Computed values

We ran DFT (PBEsol) on I_Br (site 2 of 2) in RbK₂SbBr₆ (R3) (1 in 18) and found that its length of lattice vector a is 8.070 Å, its lattice parameter c is 20.81 Å, its mean distance between the dopant and the closest atom is 3.019 Å and its ΔV_atom/V_atom is 1.035 %.
When neutral Ga_La in La₄AgGa (P4/mcc) (24-atom cell) is calculated with OFR2, the DOS within ~0.4 eV of EF is 1.227 states/eV per atom.
We ran DFT-LDA on the (001) surface of WCr (P4/nmm) (6.0 Å film) (remark: doubtful: it includes the strain energy of another functional's geometry) and found that its surface energy per unit area is 4.09 J/m^2.
When Zr_Hf (site 2 of 2) in Hf₄GaGeC₂ (P6̄m2) (1 in 16) is calculated with r2SCAN+SOC, the DOS within ~0.4 eV of EF is 0.307 states/eV per atom.
When S_As (site 5 of 6) in In₇As₆Sb (P1) (1 in 12) is calculated with r2SCAN meta-GGA, the theoretical HOMO-LUMO energy gap ΔEHL is 0.000 eV.
We ran vdW-DF3-opt2 on K_Ag in elpasolite cesium silver bismuth chloride (1 in 4) (remark: doubtful) and found that its ΔE_sub is -2.89 eV.
We ran MACE-MPA-0 (machine-learned potential) on Sr₂GaNbO₆ (I4/m) and found that its mean atomic volume is 12.7 Å³/atom.
When a neutral Ba vacancy (next to 6 Ag and 1 Ga) in Ba4Ag3Ga (Pmm2) (32-atom cell, from the pure elements) is calculated with r2SCAN meta-GGA, the E_f is 1.58 eV.
When the (100) surface of Au3SnSb2 (I4/mmm) (4.0 Å film) is calculated with HSE06 hybrid DFT, the work function Φ is 4.55 eV.
We ran r2SCAN+SOC on Os_Ru in Sc₄RuAg (P4/mmm) (1 in 4) and found that its DOS within ~0.4 eV of EF is 1.073 states/eV per atom.
When Ga_In in Hf₃Fe₂In₃ (P31m) (1 in 9) is calculated with HSE06 hybrid DFT, the ΔE_sub is -0.36 eV.
We ran DFT (PBEsol) on Au substituting for Co in CoCuIn (Cmcm) (1 in 8) and found that its length of lattice vector a is 4.064 Å, its b-axis lattice constant is 8.511 Å, its lattice parameter c is 5.052 Å, its doped-site bond distance d_avg, averaged over the 12 nearest neighbours is 2.791 Å and its ΔV_atom/V_atom is 2.387 %.